Computed values

Formula & Symmetry & Theory & net magnetization [μB per atom] \\
\hline
triclinic S$_{4}$O$_{7}$F$_{8}$ & P1 & r2SCAN+D4 & 0.00 \\
cubic perovskite BaMoO3 & Pm-3m & DFT (PBE) & 0.00 \\
triclinic Fe$_{3}$AsO$_{6}$ & P1 & r2SCAN+U & 0.30 \\
monoclinic MgMn$_{3}$Fe$_{8}$O$_{16}$ & Pm & r2SCAN+U & 0.54 \\
rhombohedral Li$_{3}$BiO$_{3}$ & R$\bar{3}$ & HSEsol & 0.00 \\
orthorhombic LuMn$_{2}$ & Cmcm & r2SCAN meta-GGA & 2.07 \\
β-NaGaO$_{2}$ & - & r2SCAN meta-GGA & 0.00 \\
tetragonal Cs$_{4}$Ag$_{3}$Au & P4/mmm & r2SCAN meta-GGA & 0.00 \\
delafossite AgCrO2 & R-3m & r2SCAN+U & 0.00 \\
cubic TiVRe$_{2}$ & Fm$\bar{3}$m & r2SCAN meta-GGA & 0.00 \\
monoclinic Ru$_{2}$Se$_{3}$S & P2$_{1}$ & r2SCAN+rVV10 & 0.00 \\
monoclinic Ta$_{7}$V$_{2}$O$_{9}$ & C2 & DFT (PBE) & 0.00 \\